We ran rev-vdW-DF2//r²SCAN+rVV10 on the reaction H2O → OH* + H* (dissociative adsorption) on bare Rh(111) (0.99 nm² cell) (remark: r2SCAN+rVV10 missed its lab check on barriers; its electronic state is in doubt; r2SCAN+rVV10's magnetism here may be an artefact) and found that its barrier height referenced to the adsorbed state is 0.93 eV, its transition-state energy relative to the separated reactants is 0.43 eV and its Ea,rev is 0.90 eV.

When the reaction MoO₂Cl(g) + e⁻ → MoOCl(g) + O⁻(g) is calculated with r²SCAN-D4//ωB97X-D3(BJ) (remark: not checked against measurements), the thermodynamic energy threshold E_thr at 0 K is 4.98 eV.

We ran CCSD(T)//ωB97X-D3(BJ) on electron ionization of gaseous BF₂(NH₂) with neutral loss of BF₂ to leave NH₂⁺ and 2 free electrons (remark: not checked against measurements) and found that its thermodynamic energy threshold E_thr at 0 K is 16.93 eV.

We ran rev-vdW-DF2 on CH₂CHCH₂-precovered Mo(110) (2.7 CH₂CHCH₂ per nm²) with adsorbed CH₃O (1.12 nm² of surface per periodic cell) and found that its shortest interfacial O–Mo bond, adsorbate O to surface Mo is 2.13 angstrom, its d(C–H) in the adsorbate is 1.10 angstrom and its d(C–O) in the adsorbate is 1.43 angstrom.

When Cu on Zr's site in monoclinic ZrO2 in P21/c is calculated with r²SCAN with HSE06 band edges (remark: this method missed its lab check on levels), the zero-phonon energy for electron capture at a centre of charge -1 is 3.31 eV, the E_rel (e⁻ capture at q = -1) is 0.95 eV, the average phonon energy for electron capture in charge state -1 is 51 meV, the classical barrier for nonradiative electron capture in the -1 charge state is 1.46 eV and the PL FWHM (300 K, electron capture, initial charge -1) is 0.60 eV.

When L12 TiRh₃ (r2SCAN-relaxed structure) is calculated with r²SCAN, the ballistic conductance per unit area across the (001) plane is 1.06 ×10¹⁵ S/m², the ballistic conductance per unit area across the (110) plane is 1.04 ×10¹⁵ S/m² and the ballistic conductance per unit area across the (111) plane is 1.06 ×10¹⁵ S/m².

We ran ωB97M-V//ωB97X-D3(BJ) on dissociative ionization of gas-phase BiOF by electron impact to give BiO⁺ + F + 2e⁻ (remark: not checked against measurements) and found that its thermodynamic energy threshold E_thr at 0 K is 12.14 eV.

We ran GGA-PBEsol on P on the Al site at the (112)[11̄0] symmetric tilt grain boundary in θ-CuAl₂ (one segregated atom for every 0.83 nm² of boundary) (remark: not checked against measurements; the fracture surfaces are metastable) and found that its change in Griffith work of interfacial separation per solute atom (Rice-Wang, negative if embrittling), solute at the energetically preferred site on either fracture surface is -1.24 eV.